With PBEsol, we obtain for SiGeO4 (P21) a volume of 16 Å³ per atom.
Calculations on YCu2Er (No. 225) with r2SCAN yield a volume of 20 Å³ per atom.
Calculations on BiCl2F (No. 123) with r2SCAN yield a volume of 33 Å³ per atom.
Calculations on TaZrTe2S2 (No. 10) with PBE+D3(BJ) yield a volume of 23 Å³ per atom.
With MEAM (force field), we obtain for CoCu2 (No. 139) a volume of 12 Å³ per atom.
With GFN1-xTB (tight binding), we obtain for B3PN2 (No. 36) a volume of 8 Å³ per atom.
Calculations on Pd6Te5Se (No. 155) with PBEsol yield a volume of 21 Å³ per atom.
With PET-OMat-S (machine-learned potential), we obtain for hexagonal CsMgCl3 a volume of 30 Å³ per atom.